DFT results

At the MACE-MPA-0+D3(BJ) (machine-learned potential) level, ordered Bi$_2$Se$_{1.5}$Te$_{1.5}$ (Pm) shows a shear modulus (VRH average) of 12.92 GPa and a modulus of elasticity (Hill average) of 33.83 GPa.
According to MACE-MPA-0+D3(BJ) (machine-learned potential), GaSb (F-43m) (cell parameters taken from InSb) has a shear modulus (VRH average) of 20.60 GPa, a modulus of elasticity (Hill average) of 44.49 GPa, an elastic stiffness coefficient c$_{11}$ of 37.11 GPa, an elastic stiffness coefficient c$_{12}$ of 7.90 GPa, an elastic stiffness coefficient c$_{44}$ of 25.95 GPa and a Poisson's ratio (Hill) of 0.080. In the lab, unstrained GaSb (cubic, F-43m) shows a Young's modulus of 76 GPa (298 K). In the lab, unstrained GaSb (phase not stated) shows a shear modulus of 34.2 GPa (isotropic average). In the lab, unstrained GaSb (sphalerite, F-43m) shows a Poisson's ratio of 0.3.
According to PET-OMat-S (machine-learned potential), TaNb3N4 (C2/m) has a shear modulus (VRH average) of 93.04 GPa, a modulus of elasticity (Hill average) of 251.9 GPa, a Poisson's ratio (Hill) of 0.354, a longitudinal sound velocity v$_l$ (polycrystalline) of 6.511 km s⁻¹, a transverse acoustic velocity v$_T$ in polycrystalline form of 3.098 km s⁻¹ and a Debye temperature from elastic constants of 465.9 K.
At the PET-OMat-S (machine-learned potential) level, CuNb$_2$ (P4/mmm) shows a shear modulus (VRH average) of 29.74 GPa, a modulus of elasticity (Hill average) of 83.50 GPa, an elastic stiffness coefficient c$_{11}$ of 191.7 GPa, an elastic stiffness coefficient c$_{12}$ of 116.1 GPa, an elastic stiffness coefficient c$_{13}$ of 132.4 GPa and an elastic stiffness coefficient c$_{33}$ of 158.9 GPa.
At the MACE-MPA-0+D3(BJ) (machine-learned potential) level, LiOH (P4/nmm) shows a shear modulus (VRH average) of 11.79 GPa, a modulus of elasticity (Hill average) of 31.44 GPa and an energy relative to the Cmcm phase of -53.10 meV/atom.
According to SevenNet-l3i5 (machine-learned potential), NiFe$_3$ (Pm-3m) (cell parameters taken from Fe$_3$Pd) has a shear modulus (VRH average) of 37.81 GPa, a modulus of elasticity (Hill average) of 99.11 GPa, an elastic stiffness coefficient c$_{11}$ of 112.8 GPa, an elastic stiffness coefficient c$_{12}$ of 74.51 GPa, an elastic stiffness coefficient c$_{44}$ of 59.41 GPa and a Poisson's ratio (Hill) of 0.311.
According to MACE-MPA-0 (machine-learned potential), Bi2SbTe2S (P-3m1) has a shear modulus (VRH average) of 11.67 GPa, a modulus of elasticity (Hill average) of 32.50 GPa, an elastic stiffness coefficient c$_{11}$ of 74.56 GPa, an elastic stiffness coefficient c$_{12}$ of 42.05 GPa, an elastic stiffness coefficient c$_{13}$ of 46.49 GPa and an elastic stiffness coefficient c$_{33}$ of 49.31 GPa.
According to MACE-MPA-0 (machine-learned potential), CuNiCo$_2$ (I4/mmm) has a shear modulus (VRH average) of 93.61 GPa, a modulus of elasticity (Hill average) of 241.3 GPa, an elastic stiffness coefficient c$_{11}$ of 269.2 GPa, an elastic stiffness coefficient c$_{12}$ of 163.8 GPa, an elastic stiffness coefficient c$_{13}$ of 144.8 GPa and an elastic stiffness coefficient c$_{33}$ of 268.8 GPa.
At the PET-MAD-S 1.6 (machine-learned potential) level, Sc5AlN6 (P31m) shows a shear modulus (VRH average) of 71.14 GPa, a modulus of elasticity (Hill average) of 185.4 GPa, an elastic stiffness coefficient c$_{11}$ of 225.7 GPa, an elastic stiffness coefficient c$_{12}$ of 166.5 GPa, an elastic stiffness coefficient c$_{13}$ of 88.58 GPa and an elastic stiffness coefficient c$_{33}$ of 276.8 GPa.
At the PET-OMat-S (machine-learned potential) level, Sn$_2$Si$_2$CGe$_3$ (Amm2) shows a shear modulus (VRH average) of 27.60 GPa and a modulus of elasticity (Hill average) of 72.28 GPa.
At the revTPSS level, ordered Ge$_{0.25}$Si$_{0.75}$ (P-4m2) shows a shear modulus (VRH average) of 59.17 GPa, a modulus of elasticity (Hill average) of 144.9 GPa, an elastic stiffness coefficient c$_{11}$ of 174.7 GPa, an elastic stiffness coefficient c$_{12}$ of 30.68 GPa and an elastic stiffness coefficient c$_{13}$ of 57.71 GPa.
According to LDA, In4As3P (P-43m) has a shear modulus (VRH average) of 28.36 GPa, a modulus of elasticity (Hill average) of 73.88 GPa, an elastic stiffness coefficient c$_{11}$ of 87.07 GPa, an elastic stiffness coefficient c$_{12}$ of 49.94 GPa, an elastic stiffness coefficient c$_{44}$ of 37.69 GPa and a Poisson's ratio (Hill) of 0.302.